Computed values

Within HSE06 hybrid DFT, a (110) thin film of CdO (~11 Å thick, outermost Cd replaced by Mg) is found to have a theoretical bandgap energy of 1.93 eV.

Within MS2, Si5GeC4 (Imm2) is found to have an electronic DOS in a window of about ±0.4 eV centered on the Fermi energy of 0.082 states/eV per atom.

A neutral Al interstitial in LaAl2Si2 (P-3m1) (45-atom cell, from the pure elements) was studied in HSE06 hybrid DFT (remark: doubtful: it includes the strain energy of another functional's geometry), where its E_form equals 0.88 eV.

Within mTASK, a sheet of ScTeI (Pmmn) (1 layer) is found to have a conduction band minimum below the vacuum level of 3.68 eV.

Within SCAN+rVV10, a (010)-oriented CaGa4 surface (C2/m) (12.1 Å thin film) is found to have a work function Φ of 4.08 eV.

Within DFT (PBEsol), a neutral V(Ru) center in RuCuZn2 (C2/m) (simulation box of 36 atoms) is found to have an electronic DOS in a window of about ±0.4 eV centered on the Fermi energy of 0.487 states/eV per atom.

a (11-20)-oriented Co3Zn surface (R-3m) (5.0 Å thin film) was studied in HSE06 hybrid DFT (remark: doubtful: it includes the strain energy of another functional's geometry), where its γ_surf equals 1.72 J m⁻².

Within GAM, the (001) surface of CaLaSi2 (Cmcm) (13.1 Å film) is found to have an electronic DOS in a window of about ±0.2 eV centered on the Fermi energy of 0.556 states/eV per atom.

Within HSE06 hybrid DFT, a (100)-oriented Cd4ZnSeTe4 surface (I-4m2) (4.5 Å thin film) is found to have a γ_surf of 0.20 J m⁻².

a (100)-oriented YPd2Sn2 surface (P4/nmm) (6.6 Å thin film) was studied in SG4, where its γ_surf equals 1.18 J m⁻².

a (11-20)-oriented FePtPdNi surface (R3m) (5.3 Å thin film) was studied in DFT (PBEsol), where its γ_surf equals 2.22 J m⁻².

Within HSE06 hybrid DFT, a (110)-oriented Sc8RuCu2 surface (C2/m) (13.4 Å thin film) (remark: doubtful: it includes the strain energy of another functional's geometry) is found to have a γ_surf of 1.58 J m⁻².

A neutral V(Rh) center in Nb3Rh (Fm-3m) (Nb-rich environment, 32 atoms per supercell) was studied in r2SCAN meta-GGA, where its E_form equals 2.73 eV.

Within DFT (PBEsol), Br substituting for I (site 2 of 2) in Gd7RuI12 (R-3) (8.33% Br) is found to have a theoretical widest DOS gap near the Fermi level E_F of 0.776 eV and a theoretical highest occupied to lowest unoccupied eigenvalue gap of 0.000 eV.

Within MACE-MPA-0 (machine-learned potential), BaPd2Al5 (Immm) is found to have a bulk modulus B_0 of 76 GPa.

rock salt CoO (Fm-3m) was studied in MVS, where its magnetic moment per atom equals 1.50 Bohr magnetons per atom.

a (001)-oriented Zr2Nb2C3 surface (C2/m) (10.7 Å thin film) was studied in PET-OMAD-S (machine-learned potential), where its γ_surf equals 2.10 J m⁻².

Within DFT (PBEsol), CsHgBrI2 (P21/m) is found to have a ΔH_f of -1.06 eV/atom.

W2Pd (P4/nmm) was studied in HSE06 hybrid DFT, where its theoretical bandgap energy equals 0.00 eV.

Cu substituting for Ag (next to 3 Ga and 6 Sc) in ScAgGa (P31m) (1 in 9) was studied in BEEF-vdW, where its electronic DOS in a window of about ±0.4 eV centered on the Fermi energy equals 0.617 states/eV per atom.

IrAl3 (Pnma) was studied in r2SCAN meta-GGA (remark: doubtful: it relaxed to a cell whose proportions differ from the given one's by over 8%), where its volume equals 15.3 Å³/atom.

A sheet of NbS2 (P-6m2) (1 layer) was studied in vdW-DF-C09, where its work function Φ equals 6.08 eV.

Within DFT (PBEsol), Zr6Al2P (P-62m) (remark: without LO-TO splitting) is found to have a maximum zone-center phonon frequency (no LO-TO splitting) of 373 cm⁻¹.

The (11-20) surface of NaIBr2 (P63/mmc) (4.6 Å film) was studied in DFT-LDA, where its theoretical minimum direct band gap equals 1.744 eV.

a (110)-oriented Ti4VGa5 surface (P4/mmm) (7.7 Å thin film) was studied in r2SCAN+D3(BJ)-ATM, where its electronic DOS in a window of about ±0.2 eV centered on the Fermi energy equals 0.896 states/eV per atom.

Within HSE06 hybrid DFT, the (010) surface of Ba2SrIn2As4 (C2/m) (8.7 Å film) is found to have a theoretical minimum direct band gap of 0.299 eV.

FeCoZn (I4mm) was studied in DFT (PBEsol), where its lowest zone-center optical phonon frequency (negative if imaginary) equals 214.0 cm⁻¹.

A Ba(K) center in β-KP2SbSe6 (substituted fraction x = 1/4) was studied in r2SCAN meta-GGA, where its theoretical widest DOS gap near the Fermi level E_F equals 1.188 eV and its theoretical highest occupied to lowest unoccupied eigenvalue gap equals 0.569 eV.

The (010) surface of Zr2Ti3C5 (Immm) (8.9 Å film) was studied in DFT (PBEsol), where its γ_surf equals 1.73 J m⁻².

Within DFT-LDA, a (101) thin film of Ti3TaMn2 (thickness: approx. 11 Å, indexing: ordered cell, substitution: Re for outermost Mn) is found to have a work function Φ of 3.78 eV.

Within HSE06 hybrid DFT, a neutral Ti-on-Cr antisite in Ti2Cr2C3N (R-3m) (32-atom cell, from the pure elements) (remark: doubtful: it includes the strain energy of another functional's geometry) is found to have an E_form of -4.00 eV.

a (010)-oriented Ba2SrAg surface (Pnma) (16.6 Å thin film) was studied in HSEsol (remark: doubtful: it includes the strain energy of another functional's geometry), where its γ_surf equals 0.38 J m⁻².